DFT results

According to PBE, body-centered cubic Ir (remark: doubtful) has a net moment of 0.55 μB/atom.

At the LDA+U level, AgCrSSe (space group R3m) (+0.5% uniaxial strain along [0001]) shows a net moment of 0.75 μB/atom.